crystal, symmetry, functional, remark, formation energy [eV/atom]
monoclinic In₂Ga₃AlSb₄As₂, Cm, GGA-PBE, doubtful: it includes the strain energy of another functional's geometry, -0.1